Computed values

According to mBEEF, Y₃Pt₂PdIn₂Sn(010) surface (Amm2, No. 38) (19.9 Å thick) (remark: doubtful) has a density of states within about 0.2 eV of the Fermi level of 0.519 states/eV per atom. According to PBEsol, the (100) surface of Pd4AgSn (C2/m) (16.8 Å film) has a density of states within about 0.2 eV of the Fermi level of 0.476 states/eV per atom. According to r²SCAN, Hf₅Zn(010) surface (Cmmm, No. 65) (19.4 Å thick) has a density of states within about 0.2 eV of the Fermi level of 1.121 states/eV per atom. At the r2SCAN+D3(BJ)-ATM level, the (110) surface of Sr4RhAg (C2/c) (14.3 Å film) shows a density of states within about 0.2 eV of the Fermi level of 0.625 states/eV per atom.